{"formula": "Ti₅Ge₃O₁₆", "sg": "P4̄m2", "xc": "r²SCAN+U", "enthalpy of formation [eV atom⁻¹]": -2.74}
{"formula": "ScGe₃", "sg": "Cmcm", "case": "(131) surface", "xc": "r2SCAN", "γ_surf [J/m^2]": 0.96}
{"formula": "pyrite-type magnesium ditelluride", "xc": "r2SCAN", "shear modulus μ [GPa]": 25, "Young's modulus [GPa]": 63}
{"formula": "TlTaS₃", "sg": "Pnma", "case": "temperature: 600, bands: hse06, carriers: electrons, doping: 19", "xc": "AMSET without the carriers' screening of phonons (r²SCAN's bands fitted to HSE06's, with spin-orbit coupling)", "electron mobility at 600 K (AMSET) [cm²/(V s)]": 4, "μe (AMSET, 600 K, second-best axis) [cm²/(V s)]": 1, "polar optical phonon (POP) fraction of intrinsic electron scattering at 600 K [%]": 97, "Fröhlich scattering rate for electrons in the pristine material at 600 K [per ps]": 476.5, "electron mobility at n = 10¹⁹ cm⁻³ and 600 K (AMSET) [cm²/(V s)]": 4, "electrical conductivity σ calculated with AMSET for 10¹⁹ cm⁻³ electron doping at 600 K [S/cm]": 6}
{"formula": "CdAs2", "sg": "Pna21", "xc": "r2SCAN", "incompressibility [GPa]": 50}
{"formula": "LiLa3Y3Al3Se14", "sg": "P3", "xc": "r²SCAN+rVV10", "crystallographic density Dx [g/cm^3]": 5.31, "E_compound − E_competing phases [meV/atom]": 18, "E_coh [eV atom⁻¹]": 5.02}
{"formula": "InSiSe₃", "sg": "R3̄", "case": "carriers: electrons", "xc": "a thermal average over PBEsol's bands (fitted to HSE06's)", "electron conductivity mass m*c from the HSE06 band structure [mₑ]": 0.163}
{"formula": "selenium(IV) oxide (SeO₂)", "sg": "R3̄", "xc": "r²SCAN+rVV10", "enthalpy of formation [eV atom⁻¹]": -0.71, "experimental value": "SeO2 (tetragonal, P42/mbc): formation enthalpy -225.4 kJ/mol (298.15 K)"}
{"formula": "Cs₄CdGa₁₂Sb₆P₄", "sg": "I4̄3m", "case": "temperature: 300, bands: hse06, doping: 19", "xc": "Boltzmann transport at a constant relaxation time (r²SCAN's bands fitted to HSE06's, with spin-orbit coupling)", "CRTA Seebeck coefficient α at room temperature for 10¹⁹ cm⁻³ electron doping [μV/K]": -272, "electron inertial (conductivity) effective mass at room temperature for n = 10¹⁹ cm⁻³ [mₑ]": 0.23, "Nv*K* for 10¹⁹ electrons/cm³ at room temperature": 6.7, "doping-optimized n-type power factor at room temperature for a 10 fs scattering time [μW/(cm K²)]": 12.8, "(S²σ)_max for electron doping along the highest-PF axis (CRTA, τ = 10 fs, T = 300 K) [μW/(cm K²)]": 12.8, "thermoelectric power factor (PF) anisotropy ratio, best/worst axis, with electron doping optimized for the best axis (T = 300 K)": 1.0}
{"formula": "VWO₄", "sg": "C2/m", "xc": "r2SCAN", "net magnetic moment μ [Bohr magnetons per atom]": 0.33}
{"formula": "TlAlGe₂O₆", "sg": "I4₁/a", "xc": "HSE06", "calculated direct band gap [eV]": 5.78}
{"formula": "Ba₃Ga₂Ge₄", "sg": "C2/m", "xc": "r2SCAN", "enthalpy of formation [eV atom⁻¹]": -0.61}